- diamond cubic Si (No. 227), Ag on a lattice site, charge -1, spin 1, about C3v symmetry, nucleus: Si with 3 Si at 2.32 to 2.35 Å and 1 Ag at 2.46 Å, 2.46 Å from the atom with the most spin, mean of 3 alike: r2SCAN on HSE06 geometries (remark: the ground state is unsure; the isotropic part lacks core polarization) isotropic HFCC of ²⁹Si -77.3 MHz, axial component b of the ²⁹Si hyperfine tensor (A∥ = a + 2b) -16.4 MHz
- α-quartz SiO2 (No. 154), pair made of As incorporated on the Si sublattice and H at an interstitial site, charge -1, spin 1/2, about C1 symmetry, nucleus: Si with 4 O at 1.60 to 1.63 Å, 3.04 Å from the atom with the most spin: HSE06 (remark: this charge is never the stable one; the isotropic part lacks core polarization) isotropic HFCC of ²⁹Si -11.4 MHz, axial component b of the ²⁹Si hyperfine tensor (A∥ = a + 2b) -1.04 MHz
- 4H-SiC (P63mc), O on C's site, 4H polytype, charge +1, spin 1/2, on the hexagonal site of C, about Cs symmetry, nucleus: Si with 4 C at 1.88 to 1.89 Å, 3.09 Å from the atom with the most spin, mean of 2 alike: PBEsol on HSE06 geometries (remark: the isotropic part lacks core polarization) isotropic HFCC of ²⁹Si -36.7 MHz, axial component b of the ²⁹Si hyperfine tensor (A∥ = a + 2b) -1.22 MHz
- beta-Si3N4 (No. 176), Pt at an interstitial site, charge +1, spin 1/2, about Ci symmetry, nucleus: Si with 4 N at 1.71 to 1.77 Å, 2.8 Å from the atom with the most spin, mean of 2 alike: HSE06 (remark: the isotropic part lacks core polarization) isotropic HFCC of ²⁹Si 4.29 MHz, axial component b of the ²⁹Si hyperfine tensor (A∥ = a + 2b) -0.50 MHz